Computed values

| crystal | space group | system | theory | result |
|---|---|---|---|---|
| Ni(BF$_4$)F | C2/c, No. 15 | (100)-oriented surface, F-terminated, with NiBF$_3$ beneath | r²SCAN+U | vertical relaxation of surface fluorine (negative towards the centre of the slab) 0.03 Å |
| ZrAu2 | I4/mmm | (101) surface, ending in Au over Zr | DFT-r2SCAN | vertical relaxation of surface gold (negative towards the centre of the slab) -0.05 Å |
| BeBr$_2$ (beryllium bromide) | Ibam, No. 72 | (110)-oriented surface, Br-terminated, with Br and 2 Be beneath | r²SCAN+rVV10 | vertical relaxation of surface bromine (negative towards the centre of the slab) 0.03 Å |
| Mn$_2$O(BO$_3$) | P2$_1$/c, No. 14 | (10$\bar{1}$)-oriented surface, Mn$_2$O$_3$B-terminated, with O beneath | r²SCAN+U | vertical relaxation of surface boron (negative towards the centre of the slab) -0.06 Å |